With DFT (r2SCAN), we obtain for a neutral Al-on-Ge antisite in Al$_{2}$GeO$_{4}$ (Ama2) (42-atom host supercell) a net spin magnetisation per cell of 1 μ_B and a largest local magnetic moment (spin contribution) of 0.120 μ_B.
With HISS, we obtain for the (111) surface of MoO2 (Fm-3m) (8.5 Å film) (remark: doubtful: it includes the strain energy of another functional's geometry) a surface energy γ of 1.3 J/m².
Calculations on a (100)-oriented AsBaMn$_{2}$P surface (I4mm) (slab thickness = 7.6 Å) with DFT (r2SCAN) (remark: doubtful) yield an E$_{vac}$ − E$_{F}$ of 3.4 eV.
With DFT (PBEsol), we obtain for a neutral Ti vacancy (site 1 of 3) in Ti5N2 (P-1) (28-atom cell, N-rich) a formation enthalpy of 2.2 eV.
Calculations on a neutral Co-site vacancy (site 3 of 6) in Co$_{12}$MoNbTa$_{2}$ (C2) (32-atom host supercell) with DFT (r2SCAN) yield a density of states within about 0.4 eV of the Fermi energy of 0.889 states/eV per atom.
With DFT (r2SCAN), we obtain for a (010)-oriented BeCdSe$_{2}$ surface (Pmc2$_{1}$) (slab thickness = 13.9 Å) a conduction band minimum below the vacuum level of 3.5 eV.
With DFT (r2SCAN), we obtain for Nb substituting for Ge in tetragonal germanium(IV) oxide (sublattice concentration 1/8) a substitutional energy of -2.1 eV.
Calculations on Sr substituting for Eu (10-fold site) in Eu$_{3}$Pt$_{2}$ (R$\bar{3}$) (sublattice concentration 1/18) with DFT (PBEsol) yield a substitutional energy of 0.5 eV.
Calculations on NiSc$_{2}$ (Fd$\bar{3}$m) with hybrid DFT (HSE06) yield a calculated occupied-unoccupied gap of 0.000 eV.
Calculations on a neutral Zr-site vacancy (14-fold site) in CoSn$_{2}$Zr$_{6}$ (P$\bar{6}$2m) (vs. pure elements, 27 atoms/cell) with PET-OMat-S (machine-learned potential) yield a formation enthalpy of 2.8 eV.
Calculations on a neutral C-site vacancy in a sheet of C$_{4}$CuN$_{4}$Ni (20-atom host supercell) with optB88-vdW yield a conduction band minimum below the vacuum level of 6.1 eV.
Calculations on a (100)-oriented Bi$_{2}$MgSr$_{2}$ surface (Cmc2$_{1}$) (slab thickness = 7.3 Å) with hybrid DFT (HSE06) yield a calculated direct band gap of 0.471 eV.
With DFT (PBEsol), we obtain for the (100) surface of Pt2GeSn (Pmmn) (6.0 Å film) an E$_{vac}$ − E$_{F}$ of 4.7 eV.
Calculations on Sb substituting for In in InS (indium(II) sulfide) (Pnnm) (sublattice concentration 1/16) with DFT (r2SCAN) yield an a-axis lattice constant of 4.469 Å, a unit-cell parameter b of 11.05 Å, a lattice parameter c of 3.967 Å, a mean distance between the dopant and its 4 nearest neighbours of 2.677 Å and a ΔV$_{atom}$/V$_{atom}$ of -1.366 %.
With DFT (r2SCAN), we obtain for P substituting for Te (6-fold site) in a sheet of Te$_{5}$V (sublattice concentration 1/30) a density of states within about 0.4 eV of the Fermi energy of 0.246 states/eV per atom, a degree of spin polarisation around E$_{F}$ of 32.44 %, a net spin magnetisation per cell of 6.269 μ_B and a largest local magnetic moment (spin contribution) of 1.643 μ_B.
Calculations on Al substituting for In (site 1 of 2) in Au4In3Sb (I4/mmm) (1 in 12) with TM (remark: doubtful) yield a density of states within about 0.4 eV of the Fermi energy of 0.345 states/eV per atom.